formula & system & theory & remark & initial-state Ga 1s binding-energy shift (relative to its element's mean in the defect-free film) [eV] & initial-state Ga 1s binding-energy shift (relative to the same atom without the defect) [eV] \\
\hline
amorphous In-Ga oxide (In:Ga = 1:2) & Ga atom (bonded to 5 O; to 6 O without the defect; 2.46 Å from the defect) at an O vacancy (charge +2; the missing O was bonded to 2 In and 2 Ga; nearest metals In at 2.1 Å, Ga at 2.4 Å, Ga at 2.5 Å, In at 2.5 Å and Ga at 3.6 Å) & r²SCAN & not checked against measurements; a learned potential made the glass; without the cell's charged background, about 0.2 eV higher per unit of positive charge; with the core hole its sign may differ & -0.14 & 0.26 \\
a-In–Ga–Zn–O with cation ratio In:Ga:Zn = 1:2:1 & Ga atom (bonded to 4 O; to 5 O without the defect; 2.94 Å from the defect) at interstitial H (charge +1; as a hydroxyl; nearest metals Zn at 2.4 Å, In at 2.6 Å, In at 2.6 Å, Ga at 2.9 Å and Ga at 3.0 Å) & r²SCAN & not checked against measurements; a learned potential made the glass; without the cell's charged background, about 0.2 eV higher per unit of positive charge; with the core hole its sign may differ & -0.27 & -0.19 \\
a-Ga2O3 & Ga atom (bonded to 4 O; to 5 O without the defect; 3.19 Å from the defect) at interstitial H (charge -1; as H on metal; nearest metals Ga at 1.7 Å, Ga at 1.8 Å, Ga at 2.6 Å, Ga at 3.2 Å and Ga at 3.4 Å) & r²SCAN & not checked against measurements; a learned potential made the glass; usually not the lowest form at this charge; without the cell's charged background, about 0.2 eV higher per unit of positive charge; with the core hole its sign may differ & 0.04 & -0.06 \\
amorphous indium-gallium oxide (1:1 In:Ga) & Ga atom (bonded to 4 O; 3.73 Å from the defect) at an O vacancy (charge +2; the missing O was bonded to 4 In; nearest metals In at 2.1 Å, In at 2.2 Å, In at 2.5 Å, In at 2.7 Å and Ga at 3.7 Å) & r²SCAN & not checked against measurements; a learned potential made the glass; without the cell's charged background, about 0.2 eV higher per unit of positive charge; with the core hole its sign may differ & -0.20 & -0.05 \\
a-InGaZnO4 & Ga atom (bonded to 5 O; 3.49 Å from the defect) at interstitial H (charge -1; as H on metal; nearest metals Zn at 1.7 Å, Zn at 1.8 Å, Ga at 3.0 Å, Ga at 3.0 Å and Zn at 3.2 Å) & r²SCAN & not checked against measurements; a learned potential made the glass; usually not the lowest form at this charge; without the cell's charged background, about 0.2 eV higher per unit of positive charge; with the core hole its sign may differ & 0.11 & -0.02 \\
a-In–Ga–Zn–O with cation ratio In:Ga:Zn = 1:3:6 & Ga atom (bonded to 4 O; 3.89 Å from the defect) at interstitial H (charge -1; as a hydroxyl; nearest metals Zn at 2.3 Å, Zn at 2.4 Å, Ga at 2.4 Å, Zn at 2.7 Å and Zn at 2.9 Å) & r²SCAN & not checked against measurements; a learned potential made the glass; metals trap two of the electrons, and in HSE06 such forms are almost never as stable as charge +1; without the cell's charged background, about 0.2 eV higher per unit of positive charge; with the core hole its sign may differ & 0.16 & -0.12 \\
amorphous gallium-zinc oxide (1:1 Ga:Zn) & Ga atom (bonded to 4 O; 3.54 Å from the defect) at interstitial H (charge +1; as a hydroxyl; nearest metals Ga at 2.4 Å, Ga at 2.5 Å, Ga at 2.5 Å, Zn at 2.6 Å and Zn at 2.7 Å) & r²SCAN & not checked against measurements; a learned potential made the glass; without the cell's charged background, about 0.2 eV higher per unit of positive charge; with the core hole its sign may differ & 0.29 & 0.10 \\
a-In–Ga–Zn–O with cation ratio In:Ga:Zn = 2:2:1 & Ga atom (bonded to 4 O; 3.90 Å from the defect) at interstitial H (charge -1; as H on metal; nearest metals In at 1.8 Å, In at 1.9 Å, Ga at 2.7 Å, Ga at 3.2 Å and In at 3.4 Å) & r²SCAN & not checked against measurements; a learned potential made the glass; usually not the lowest form at this charge; without the cell's charged background, about 0.2 eV higher per unit of positive charge; with the core hole its sign may differ & -0.45 & -0.24 \\
a-In–Ga–Zn–O with cation ratio In:Ga:Zn = 1:3:2 & Ga atom (bonded to 4 O; 2.39 Å from the defect) at interstitial H (charge +1; as a hydroxyl; nearest metals Ga at 2.4 Å, Zn at 2.5 Å, Zn at 2.8 Å, Zn at 2.9 Å and Zn at 2.9 Å) & r²SCAN & not checked against measurements; a learned potential made the glass; without the cell's charged background, about 0.2 eV higher per unit of positive charge; with the core hole its sign may differ & 0.37 & 0.23 \\
amorphous gallium-zinc oxide (1:2 Ga:Zn) & Ga atom (neighbours O at 1.91, 1.93, 1.93, 1.96 and 1.97 Å; nearest metal Zn at 2.77 Å; 3.17 Å from the defect) at interstitial H (charge +1; as a hydroxyl; nearest metals Zn at 2.5 Å, Zn at 2.5 Å, Zn at 2.7 Å, Zn at 2.9 Å and Zn at 3.2 Å) & r²SCAN & not checked against measurements; a learned potential made the glass; includes a lasting rearrangement of the glass; without the cell's charged background, about 0.2 eV higher per unit of positive charge; with the core hole its sign may differ & -0.14 & -0.28 \\
amorphous indium-gallium oxide (3:1 In:Ga) & Ga atom (bonded to 5 O; 2.61 Å from the defect) at interstitial H (charge -1; as H on metal; nearest metals Ga at 1.7 Å, In at 1.7 Å, Ga at 2.6 Å, In at 2.9 Å and In at 3.4 Å) & r²SCAN & not checked against measurements; a learned potential made the glass; usually not the lowest form at this charge; includes a lasting rearrangement of the glass; without the cell's charged background, about 0.2 eV higher per unit of positive charge; with the core hole its sign may differ & -0.11 & -0.14 \\
amorphous Ga-Zn oxide (Ga:Zn = 5:1) & Ga atom (bonded to 5 O; 2.91 Å from the defect) at interstitial H (charge -1; as H on metal; nearest metals Ga at 1.6 Å, Ga at 2.4 Å, Ga at 2.9 Å, Ga at 3.0 Å and Zn at 3.1 Å) & r²SCAN & not checked against measurements; a learned potential made the glass; usually not the lowest form at this charge; without the cell's charged background, about 0.2 eV higher per unit of positive charge; with the core hole its sign may differ & -0.12 & -0.22 \\
a-In–Ga–Zn–O with cation ratio In:Ga:Zn = 2:1:2 & Ga atom (bonded to 4 O; 3.50 Å from the defect) at an O vacancy holding one H (charge -1; as H on metal; the missing O was bonded to 2 In, 1 Ga and 1 Zn; nearest metals Zn at 1.9 Å, In at 2.0 Å, In at 2.5 Å, Ga at 2.6 Å and Zn at 3.2 Å) & r²SCAN & not checked against measurements; a learned potential made the glass; metals trap two of the electrons, and in HSE06 such forms are almost never as stable as charge +1; without the cell's charged background, about 0.2 eV higher per unit of positive charge; with the core hole its sign may differ & -0.11 & -0.10 \\
amorphous Ga-Zn oxide (Ga:Zn = 2:1) & Ga atom (bonded to 4 O; to 5 O without the defect; 1.90 Å from the defect) at an O vacancy (charge +2; the missing O was bonded to 1 Ga and 2 Zn; nearest metals Ga at 1.9 Å, Zn at 2.9 Å, Ga at 2.9 Å, Zn at 3.0 Å and Zn at 3.1 Å) & r²SCAN & not checked against measurements; a learned potential made the glass; without the cell's charged background, about 0.2 eV higher per unit of positive charge; with the core hole its sign may differ & -0.18 & 0.48 \\
amorphous In-Ga-Zn oxide (In:Ga:Zn = 3:1:1) & Ga atom (bonded to 4 O; 3.97 Å from the defect) at an O vacancy (charge +2; the missing O was bonded to 2 In, 1 Ga and 1 Zn; nearest metals Zn at 2.1 Å, In at 2.5 Å, In at 2.5 Å, Ga at 2.7 Å and In at 3.5 Å) & r²SCAN & not checked against measurements; a learned potential made the glass; includes a lasting rearrangement of the glass; without the cell's charged background, about 0.2 eV higher per unit of positive charge; with the core hole its sign may differ & -0.04 & 0.03 \\
amorphous In-Ga-Zn oxide (In:Ga:Zn = 4:1:1) & Ga atom (bonded to 4 O; to 5 O without the defect; 3.68 Å from the defect) at an O vacancy holding one H (charge -1; as H on metal; the missing O was bonded to 3 In and 1 Ga; nearest metals In at 2.2 Å, In at 2.2 Å, Ga at 2.6 Å, In at 2.9 Å and In at 3.0 Å) & r²SCAN & not checked against measurements; a learned potential made the glass; metals trap two of the electrons, and in HSE06 such forms are almost never as stable as charge +1; includes a lasting rearrangement of the glass; without the cell's charged background, about 0.2 eV higher per unit of positive charge; with the core hole its sign may differ & 0.28 & 0.03 \\